According to r2SCAN meta-GGA, a freestanding (110) thin film (t = 0.75 nm) of cobalt disilicide (Fm-3m, cubic) (4 atomic planes, ordered array of 5 H adatoms per nm² on the upper surface) has a density of states at the Fermi level (per atom of the conductor) of 0.527 states/(eV atom).
According to r²SCAN-D4//ωB97X-D3(BJ), dissociative electron attachment to gas-phase Ru(OH)4 producing Ru(OH)3⁻ and OH (remark: not checked against measurements; a ground state's spin is unsure) has a thermochemical threshold energy at 0 K of 1.76 eV.
According to PBE0-D3(BJ), the gas-phase reaction Zr(OMe)3(SMe) → Zr(OMe)3 + SMe (remark: not checked against measurements) has a bond dissociation enthalpy at 298 K of 343.9 kJ/mol and a reaction entropy at 298 K and 1 bar of 169 J/(mol K).
At the LDA + Kubo-Greenwood on PBEsol geometries level, randomly placed Al vacancies in IrAl (Pm-3m) (11.8 per 100 lattice sites, or 24% of the Al sites, atoms at rest, averaged over directions) (remark: not checked against measurements; spin-orbit coupling, which is left out, would probably raise it) shows a residual resistivity of 40.5 μΩ cm and a residual resistivity per defect concentration of 3.4 μΩ cm per % of sites.
According to rev-vdW-DF2//r²SCAN+rVV10, the reaction O-H* + MoOF4 → O-MoOF3* + HF on amorphous HfO2 with 6.7 OH per nm² (1.19 nm² cell) (remark: r2SCAN+rVV10 missed its lab check on barriers; one patch of a glass that a learned potential made; the products lie above the transition state; the saddle covers only part of the step) has a transition-state energy (relative to the separated reactants) of -1.23 eV.
At the transition-state theory on ωB97M(2)//PBE0-D3(BJ) level, the gas-phase reaction GaMe2(NiPr2) → GaHMe2 + iPrN=CMe2 (remark: not checked against measurements) shows a log10 of the high-pressure rate constant in s⁻¹ (200 °C) of -2.7, a log10 of the high-pressure rate constant in s⁻¹ (300 °C) of 0.1 and a log10 of the high-pressure rate constant in s⁻¹ (400 °C) of 2.1.
According to HSE06 hybrid DFT, a N_{O} center in rutile germania (charge +2, spin 1/2, about C1 symmetry, nucleus: O with 1 N at 1.41 Å and 3 Ge at 1.98 to 2.18 Å, 1.41 Å from the atom with the most spin) (remark: this charge is never the stable one) has a principal ¹⁷O hyperfine value (smallest in size) of 3.12 MHz, a principal ¹⁷O hyperfine value (middle in size) of 7.52 MHz, a principal ¹⁷O hyperfine value (largest in size) of -34.7 MHz and a core-polarization part of the isotropic ¹⁷O hyperfine coupling of 6.95 MHz.
At the PBEsol on r²SCAN geometries level, cobalt diffusion via vacancies in hafnium (P6_3/mmc, hexagonal) (substituting for Hf, as a complex with a vacant Hf site) (remark: not checked against measurements) shows a solute-vacancy binding energy (positive if they attract) of 0.12 eV.
At the ωB97X-D3(BJ) level, gaseous NbCl5(PH3)⁺ (doublet, in loosely held pieces, cation of: pentachloro(phosphine)niobium) (remark: DFT may falsely share the charge between the ion's pieces) shows a zero-point energy of 0.927 eV.
At the dielectric-dependent range-separated hybrid r²SCAN level, free-standing 2H-WSe2 monolayer with an Mo interstitial inside the layer shows a most stable charge with Fermi level in mid gap of 0.00 e, a highest stable charge of 2 e and a lowest stable charge of -1 e.
At the ωB97M-V without VV10//ωB97X-D3(BJ) level, gaseous IrHCl3 (name: trichlorohydridoiridium) shows a dipole moment of 0.27 D.
According to r²SCAN-D4//ωB97X-D3(BJ), the gas-phase dissociative ionization e⁻ + GaMe3(NHMe2) → GaMe3⁺ + HNMe2 + 2 e⁻ (remark: not checked against measurements) has a thermochemical threshold energy at 0 K of 9.23 eV.